Simulation summary

compound  symmetry  case  functional  remark  conduction band minimum below the vacuum level [eV]  measured
hexagonal Ca3 S1 Te2 (10-10) surface  #194  3.7 Å thick layer  sX-LDA  -  3.14  -
monoclinic S1 Sb4 Te5  #8  freestanding sheet, number of layers: 3  r2SCAN+D3(BJ)  doubtful  4.17  -
orthorhombic Ca1 Ge1 Mg1 (1 0 0) surface  #62  7.4 Å thick layer  r²SCAN  -  1.84  -
monoclinic Mn1 P2 Rb2 S6 (0 1 0) surface  #14  6.1 Å thick layer  HSE  -  1.75  -
ScInS3  -  sheet  DFT-LDA  -  4.91  -
monoclinic Cd5 Hg1 Te6 (1 0 0) surface  #5  20.7 Å thick layer  TM  -  4.16  -
tetragonal Pb4 Se2 Sn1 Te3 (1 0 0) surface  #107  4.4 Å thick layer  GGA-PBEsol  -  3.61  -
rhombohedral Cd2 Se3 Te1 Zn2 (11-20) surface  #160  8.4 Å thick layer  r²SCAN  -  3.94  -
Hf2ZrS4Se2  Cm  sheet, 1 layer  HSE06+D3  -  4.89  -
rhombohedral Al5 As1 P1 Sb3 (11-20) surface  #160  4.2 Å thick layer  mTASK  -  2.93  -
hexagonal Li1 P1 Sr1 (11-20) surface  #187  10.6 Å thick layer  r2SCAN+D4+SOC  -  2.41  -
O′3-type Na3SbCo2O6 (0 1 0) surface  -  13.6 Å thick layer  r²SCAN  -  2.55  -
orthorhombic Cu1 O2 Rb1 (1 0 0) surface  #63  4.9 Å thick layer  r²SCAN  -  1.73  -
Cd1 Mg1 O6 Zn4  -  (100) slab, ~13 Å slab cut parallel to the {001} planes of the tetragonal parent structure  GGA-PBEsol  -  4.77  -
Sr4CaS5  I4/mmm  (100) surface, 8.4 Å film  GGA-PBEsol  -  1.99  -
monoclinic Al1 Cu1 S1 Se1 (0 1 0) surface  #9  11.5 Å thick layer  HLE16  -  4.44  -
orthorhombic Al1 In1 S3  #36  freestanding sheet, number of layers: 2  HISS  -  4.24  -
orthorhombic I3 Pu1  #63  freestanding sheet, layer number N = 1  LDA+U  -  5.11  -
FrTlCl3  -  (110) film, about 8 Å thick, with F for the outermost Cl  HSE  -  3.52  -
monoclinic Mo3 Re1 S10 Ta1  #8  freestanding sheet, layer number N = 1  HSE06+D3(BJ)  -  4.58  -
trigonal Mg1 O3 Zn2 (10-10) surface  #164  10.4 Å thick layer  r²SCAN  -  5.02  -
hexagonal Au1 C2 Li1 (11-20) surface  #187  13.1 Å thick layer  r²SCAN  -  4.72  -
monoclinic Ba1 O3 Ti1 (0 0 1) surface  #12  6.0 Å thick layer  HSE  -  1.64  Ba1 O3 Ti1 (P4mm): electron affinity = 3.82 eV
orthorhombic Ge1 Mg2 O4 (1 1 0) surface  #55  8.9 Å thick layer  DFT-LDA  -  3.67  -